DFT results

| Formula | Space group | Functional | Volume [Å³ per atom] |
|---|---|---|---|
| Y3Cu2Au | P4/mmm | PET-MAD-S 1.6 (machine-learned potential) | 22 |
| Ti3Nb3Pt2 | R32 | SOGGA | 16 |
| Lu2SbPO8 | P-42m | MACE-MPA-0 (machine-learned potential) | 12 |
| Pb5Se2Te3 | R-3m | r2SCAN | 33 |